Computed values

DFT-r2SCAN gives an O atom (neighbours Ga at 1.85 Å (which has 4 O), Ga at 1.87 Å (5 O), Ga at 2.20 Å (5 O); 2.36 Å from the defect) at interstitial H (charge 0; as H on metal; nearest metals Zn at 2.0 Å, Ga at 2.1 Å, Ga at 2.6 Å, Ga at 2.9 Å and Ga at 3.2 Å) in a-InGaZnO (In:Ga:Zn = 1:4:1) (remark: a learned potential made the glass; this form is never the stable one in HSE06) a s-orbital spin population in the atom's PAW sphere of 0.002 electrons and a p-orbital spin population in the atom's PAW sphere of 0.052 electrons. DFT-r2SCAN gives an In atom (neighbours O at 2.10, 2.10, 2.16, 2.17, 2.21 and 2.45 Å; nearest metal Ga at 3.06 Å; 5.3 Å from the defect) at an O vacancy holding one H (charge 0; as H on metal; the missing O was bonded to 2 In, 1 Ga and 1 Zn; nearest metals In at 1.9 Å, In at 2.1 Å, Zn at 2.2 Å, Ga at 3.3 Å and Ga at 3.4 Å) in InGaZnO4 in the amorphous state (remark: a learned potential made the glass; it may ionize in a larger cell; this form is never the stable one in HSE06) a s-orbital spin population in the atom's PAW sphere of 0.004 electrons, a p-orbital spin population in the atom's PAW sphere of 0.001 electrons and a d-orbital spin population in the atom's PAW sphere of 0.001 electrons.